DFT results

clathrate-I Au3Ba4Si20(100) slab, 2 Si termination above BaAu and 4 Si / r2SCAN / electron work function 3.81 eV
NiPd2Te6 (P-31m) / r2SCAN+rVV10 / formation energy from the elements -0.31 eV atom⁻¹
zinc-blende silicon carbide, vacancy–H defect pair (V_C–H_i) / HSE06 (remark: the atom fills the vacancy; shallow levels aren't counted) / highest charge state in which the defect is stable 3 e
VxTi1−xO2 (x = 0.25) (Pnma), random alloy / r2SCAN+U / cell volume per atom 11.3 Å³ per atom
3R-MoTe2 (R3m), N on Te's site, site 3a at 0 0 0.25, in the growth that favours it most / r2SCAN+rVV10 with HSE06 band edges / energy of defect formation with the Fermi level at the gap centre 1.36 eV
AlSr3O4F(112) slab (I4/mcm), a half layer of Sr4O2 termination above 2 O, from the bulk band edges / r2SCAN / ionization energy 2.96 eV
CaAsO3(001) slab (P-1), AsO2 termination above As / r2SCAN / surface energy per unit area 0.60 J/m²
Sr4Ba3O7 (Immm), self-trapped hole / r2SCAN / stabilisation energy of the self-trapped state 0.36 eV / trap level above the valence band edge 1.01 eV / energy cost of the lattice distortion 0.65 eV
CsCl-type RuSi (Pm-3m), dilute Ti solute / r2SCAN (remark: it replaces Si) / enthalpy of solution at saturation 0.19 eV / ΔV 3.3 Å³ per solute atom
Ca3Zn3Te2O12 (Ia-3d), Zn vacancy / HSE06 / ε(2+/+) − E_v 1.39 eV / E_c − ε(2+/+) 2.84 eV / ε(-/2-) − E_v 1.61 eV / E_c − ε(-/2-) 2.62 eV
MgSn2O3 (Pnma), Sn on Mg's site / HSE06 / ε(2+/0) − E_v 0.60 eV / E_c − ε(2+/0) 1.02 eV
tricadmium silicate (P4/nmm), Cl substituting for O (Cl_O), Wyckoff 2c, x = 0.25, y = 0.25, z = 0.89 / DD-RSH-CAM (remark: further charges may be stable) / ε(+/0) − E_v 3.71 eV / E_c − ε(+/0) 0.02 eV